Calculated properties

Within r2SCAN, CuMnFeS4 in P4122 is found to have an unscreened plasma frequency of 0.32 eV, a root-mean-square Fermi velocity of 1.28 ×10⁵ m/s, a bulk resistivity × electron mean free path of 677 ×10⁻¹⁶ Ω m², a lowest Drude plasma frequency of 0.28 eV, a maximum Drude plasma frequency of 0.33 eV and a product of bulk resistivity and mean free path (ρ$_{0λ}$) along the optimal axis of 625 ×10⁻¹⁶ Ω m². K2U3O8(TeO3)2 in P-1 was studied in r2SCAN, where its effective electron mass in the b direction equals 14 m_e. Sc6SiP2Te3 in C2/m was studied in r2SCAN, where its scandium 3d density of states at the Fermi energy per eV per scandium atom equals 0.65, its silicon 3p density of states at the Fermi energy per eV per silicon atom equals 0.095, its phosphorus 3p density of states at the Fermi energy per eV per phosphorus atom equals 0.043, its tellurium 5s density of states at the Fermi energy per eV per tellurium atom equals 0.002 and its tellurium 5p density of states at the Fermi energy per eV per tellurium atom equals 0.073. Hg2Se2Br in P-1 was studied in r2SCAN+rVV10, where its E above hull equals 47 meV atom⁻¹, its E$_{coh}$ equals 1.99 eV/atom, its calculated density equals 7.60 g/cm^3 and its formation energy per atom including spin-orbit coupling equals -0.315 eV/atom. C$_{4}$H$_{7}$LiO$_{2}$ in #14 was studied in r2SCAN+rVV10, where its lithium electric field gradient (V$_{zz}$) equals 0.074 ×10²¹ V/m², its η$_{Q}$(Li) equals 0.45, its Li NQCC (absolute value) equals 0.072 MHz and its highest nuclear quadrupole resonance frequency of lithium equals 0.037 MHz. Within r2SCAN, NaSrRhH$_{6}$ in #216 is found to have an average atomic basin volume of sodium from Bader analysis of 9.4 Å³, an average atomic basin volume of strontium from Bader analysis of 18.3 Å³, an average atomic basin volume of rhodium from Bader analysis of 17.6 Å³ and an average atomic basin volume of hydrogen from Bader analysis of 9.6 Å³. Within r2SCAN+rVV10, Cs$_{2}$InP in #38 is found to have a closest In–P contact distance of 2.61 angstrom and a closest Cs–P contact distance of 3.68 angstrom. AuCr$_{4}$Se$_{8}$ in #216 was studied in r2SCAN, where its V/N equals 21.8 Å^3/atom. Within r2SCAN, MnAgAuZn in #216 is found to have a spectral reflectance R(λ) at 450 nm of 37 %, a spectral reflectance R(λ) at 550 nm of 72 %, a spectral reflectance R(λ) at 633 nm of 84 % and a spectral reflectance R(λ) at 650 nm of 85 %. CsCuS in #62 was studied in r2SCAN+rVV10, where its V/N equals 32.7 Å^3/atom. BaGe in #63 was studied in r2SCAN, where its elastic shear modulus equals 20.2 GPa, its elastic modulus (E) equals 50.1 GPa, its Poisson coefficient equals 0.24, its calculated density equals 5.27 g/cm^3, its bulk modulus equals 32.0 GPa and its Ranganathan–Ostoja-Starzewski anisotropy index equals 1.0. Within r2SCAN, Ni2Cu8Au in C2/m is found to have a Fermi-level density of states g(E$_{F}$) in the presence of SOC of 0.43 per eV per atom. Within HSE06, K$_{3}$Ce$_{2}$InS$_{6}$ in #12 is found to have a theoretical lowest direct bandgap of 2.55 eV. Within r2SCAN+rVV10, CsTmSiS4 in P212121 (remark: 4f levels left out) is found to have a band gap pressure coefficient of -29.9 meV/GPa, a theoretical volume deformation potential of the band gap a$_{V}$ of 0.88 eV, a theoretical logarithmic volume derivative of the minimum direct bandgap of 0.91 eV and a bulk modulus of 29.5 GPa. TlEuMnS$_{3}$ in #11 was studied in r2SCAN, where its heat of formation equals -1.32 eV/atom. Within r2SCAN+U+rVV10, KNiPdBr$_{6}$ in #5 is found to have an electron band mass of 6.80 m_e.